We ran r2SCAN meta-GGA on amorphous SiAlScOxNy (Si:Al:Sc = 69:25:6, O:N = 63:37) (remark: a learned potential made the glass) and found that its calculated bandgap with tail states is 3.033 eV. We ran r2SCAN meta-GGA on amorphous SiLaAlOxNy (Si:La:Al = 72:23:5, O:N = 69:31) (remark: a learned potential made the glass) and found that its calculated bandgap with tail states is 3.292 eV.